Mg2(PO4)Cl in Pna21, holes; HSE06+SOC (remark: The holes are so heavy that they may hop rather than move in bands, which the calculation assumes); Seebeck coefficient (1e+18 cm⁻³ doping, 300 K) 823 μV/K; Seebeck coefficient (1e+19 cm⁻³ doping, 300 K) 624 μV/K; Seebeck coefficient (1e+20 cm⁻³ doping, 300 K) 426 μV/K; Seebeck coefficient (1e+21 cm⁻³ doping, 300 K) 227 μV/K
rhombohedral GaGeSe in R-3m, valence-band holes; r2SCAN+SOC (remark: The undoped crystal's own electrons and holes change the coefficient by 10 μV/K or more up to 10¹⁸ per cm³ at 900 K, and the second set's often at heavier doping and lower temperature too. Those values hang on the gap, and on giving electrons and holes the same relaxation time. r2SCAN usually makes a gap too narrow. HSE06 gives these bands a gap of 0.98 eV); Seebeck coefficient (1e+18 cm⁻³ doping, 300 K) 410 μV/K; Seebeck coefficient (1e+19 cm⁻³ doping, 300 K) 228 μV/K; Seebeck coefficient (1e+20 cm⁻³ doping, 300 K) 88 μV/K; Seebeck coefficient (1e+21 cm⁻³ doping, 300 K) 30 μV/K